SrAsO$_3$ in P1, #1 by r²SCAN → elastic stiffness C44 24.0 GPa, elastic stiffness C55 26.5 GPa, elastic stiffness C66 32.0 GPa, elastic stiffness C14 2.6 GPa, elastic stiffness C15 -1.4 GPa, elastic stiffness C16 -6.2 GPa
Tm$_2$Cu(SO$_4$)$_2$(TeO$_3$)$_2$ in P$\bar{1}$, #2 by r²SCAN → elastic stiffness C44 38.8 GPa, elastic stiffness C55 53.5 GPa, elastic stiffness C66 33.5 GPa, elastic stiffness C14 6.4 GPa, elastic stiffness C15 2.0 GPa, elastic stiffness C16 10.7 GPa
KCr$_3$S$_5$ in C2/m, #12 by r²SCAN → K 3p orbital occupancy per atom 6.0, occupied K 3p band centre relative to the VBM -13.82 eV, Cr 3d orbital occupancy per atom 4.7, occupied Cr 3d band centre relative to the VBM -2.14 eV, S 3p orbital occupancy per atom 4.8, occupied S 3p band centre relative to the VBM -2.86 eV
Na$_2$Ag$_2$CuCl$_6$ in C2/m, #12 by r2SCAN shifted to the HSE06 gap → long-wavelength refractive index 2.09, ε$_{inf}$ 4.35, n(589 nm) 2.31, birefringence Δn at long wavelengths 0.292, birefringence value (Δn) at λ = 589 nm 0.342, photon energy at which the direct absorption coefficient reaches 1 μm⁻¹ 1.74 eV